Computed values

When gaseous SrBr (name: strontium monobromide) is calculated with B2GP-PLYP-D3(BJ)//ωB97X-D3(BJ) (remark: not checked against measurements), the ionisation energy (vertical) is 5.65 eV, the ionization energy (adiabatic) is 5.62 eV, the electron affinity at the fixed neutral geometry is 1.10 eV, the EA_ad is 1.17 eV and the VDE of the anion is 1.17 eV.
We ran DD-PBE0 on HSE06 geometries on a hydrogen–hydrogen defect pair (H_i–H_i) in ordered Hf0.5Zr0.5O2 (space group Pc) (polar orthorhombic phase, Hf and Zr in alternate (001) planes, charge -1, spin 1/2, about C1 symmetry, nucleus: O with 2 Zr at 2.05 to 2.18 Å, 1 Hf at 2.10 Å and 1 H at 2.25 Å, 2.18 Å from the atom with the most spin) (remark: this charge is never the stable one) and found that its ¹⁷O isotropic hyperfine coupling constant is -6.32 MHz, its electron–nuclear dipolar coupling constant T for ¹⁷O (A∥ = A_iso + 2T) is -4.86 MHz, its ¹⁷O NQCC is 1.60 MHz and its net unpaired spin inside the atomic Voronoi polyhedron is 0.033 electrons.
We ran r2SCAN meta-GGA on a Ga atom (neighbours O at 1.83, 1.83 and 1.86 Å; nearest metal In at 2.78 Å; 1.79 Å from the defect) with the most spin in its sphere at an O vacancy (charge +1; the missing O was bonded to 1 In, 1 Ga and 2 Zn; nearest metals Ga at 1.8 Å, In at 2.0 Å, Zn at 2.6 Å, Zn at 2.8 Å and Zn at 2.9 Å) in amorphous mixed oxide of indium, gallium and zinc in the atomic proportions 3:1:2 (remark: a learned potential made the glass; the structure isn't a minimum in HSE06; this form is never the stable one in HSE06) and found that its s-orbital spin population in the atom's PAW sphere is 0.068 electrons, its on-site p spin magnetisation within the PAW radius is 0.093 electrons and its d-orbital spin population in the atom's PAW sphere is 0.012 electrons.
When interstitial P in zinc-blende InAs (space group F-43m) (in the growth that favours it most, with chemical potentials relative to the elements of 0 eV for P) is calculated with r2SCAN+rVV10 with HSE06 band edges (remark: a lower state may be missing; not checked against measurements), the formation energy E_f of the defect with charge +1 for a Fermi level at the top of the valence band is 2.16 eV, the formation energy E_f of the defect with charge -1 for a Fermi level at the top of the valence band is 3.76 eV and the E_form (EF at midgap) is 2.37 eV.